Computed values

With HSE06//r2SCAN+rVV10, we obtain for one adsorbed Pt atom on the bare (10-10) surface of GaN (remark: the same calculation in r2SCAN+rVV10 missed its lab check on barriers) an adatom migration barrier for hopping in the most favourable direction of 0.923 eV and a hopping diffusion barrier along the second easiest direction of 1.683 eV.
With r2SCAN+rVV10, we obtain for one ruthenium adatom on a 1×1 commensurate nickel overlayer two atomic layers thick on Cu(100) (remark: not checked against measurements; the added element's arrangement is assumed) an adatom migration barrier for hopping in the most favourable direction of 0.826 eV and an exchange diffusion barrier with a surface atom of 0.872 eV.